Calculated properties

* HgMg<sub>7</sub>S<sub>6</sub>Se<sub>2</sub> (P3m1): r²SCAN+rVV10 computed direct band gap 1.748 eV
* LiTaSe3 (R3c): MN12-L hole conductivity effective mass (directional harmonic mean) 0.430 m_e
* YNaGe<sub>2</sub>S<sub>4</sub> (P2/m): DFT-LDA ΔH<sub>f</sub> -1.09 eV/atom
* Li<sub>3</sub>MgPd<sub>4</sub>Zn<sub>4</sub> (Cm): r²SCAN+D3(BJ)-ATM+SOC mean atomic volume 13.8 Å3/atom